Simulation summary

## cubic NaLiMgSn (F-43m, no. 216)
HSE06 hybrid DFT results
calculated bandgap energy: 0.06 eV